Calculated properties

When H$_4$S$_5$Sr$_3$ in #164 is calculated with HSE06, the computed band gap is 4.13 eV. We ran r2SCAN on Ta4GaC2P in P-6m2 and found that its plasma frequency is 4.75 eV, its rms Fermi velocity is 6.25 ×10⁵ m/s, its resistivity times mean free path is 14.4 ×10⁻¹⁶ Ω m², its lowest plasma frequency is 2.82 eV, its highest plasma frequency is 5.46 eV and its resistivity times mean free path along best axis is 11.2 ×10⁻¹⁶ Ω m². We ran r²SCAN+rVV10 on GdI$_6$Sb in #5 and found that its net magnetic moment is 0.88 μB per atom. When Al$_3$AuFe$_2$ in #123 is calculated with r2SCAN, the wavelength (dip in reflectance) is 480 nm and the reflectance (dip in reflectance) is 41 %.